Task: estimate the r²SCAN result for YHf3Sb2 (P4/nmm, #129).
Answer: net moment 0.00 μB per atom

Task: estimate the r2SCAN+rVV10 result for CsAgHfSe3 (Cmcm).
Answer: net moment 0.00 μB per atom

Q: What does r2SCAN+rVV10 give for GaGe2Sb (I-42d)?
A: The net moment is 0.00 μB per atom.

Task: estimate the r²SCAN result for Na2CaNi (Cmcm, #63) (remark: the magnetic order is undecided).
Answer: net moment 0.00 μB per atom

Task: estimate the r²SCAN result for KCr3Ir2S8 (C2/m) (remark: the magnetic order is undecided).
Answer: net moment 0.21 μB per atom

Q: What does r²SCAN give for IrGa (C2/m, #12)?
A: The net moment is 0.00 μB per atom.

Task: estimate the r2SCAN+rVV10 result for CsNbO3 (Fd-3m).
Answer: net moment 0.00 μB per atom

Q: What does r2SCAN+rVV10 give for In2Ga4Al2SbAs7 (Pm, #6)?
A: The net moment is 0.00 μB per atom.

Task: estimate the PBEsol result for CoPdSi (F-43m).
Answer: net moment 0.00 μB per atom

Q: What does r2SCAN+rVV10 give for Pr9In2As8 (R-3m, #166) (remark: 4f moments left out)?
A: The net moment is 0.00 μB per atom.

Task: estimate the r2SCAN+rVV10 result for CsLiCu2S4 (I-42m, #121).
Answer: net moment 0.00 μB per atom

Task: estimate the r2SCAN+U result for MoB2O6 (Pmn21, #31).
Answer: net moment 0.00 μB per atom

Task: estimate the r2SCAN+rVV10 result for CaPdAs (Pnma, #62).
Answer: net moment 0.00 μB per atom

Task: estimate the r²SCAN result for LuWN3 (Pbcn, #60).
Answer: net moment 0.00 μB per atom

Q: What does r2SCAN+U give for CuMnPO4 (Cmcm, #63)?
A: The net moment is 0.00 μB per atom.

Q: What does revTPSS give for alpha-WB (I41/amd, #141)?
A: The net moment is 0.00 μB per atom.